Formula; Symmetry; Case; Functional; Result
CsRbTe2; Pmc21; -1% biaxial strain in the (001) plane; DFT-HSE06; maximum distance from Rb to its first-shell neighbors 4.247 Å
tetragonal Zn4BeSe5; I-4; -; PET-OMat-S+D3(BJ) (machine-learned potential); "elastic tensor component C44 43.09 GPa; ν_H 0.292; polycrystalline longitudinal sound velocity 4.560 km s⁻¹; transverse elastic wave velocity in the polycrystal 2.472 km s⁻¹; Debye temperature Θ_D from the average sound velocity 296.2 K"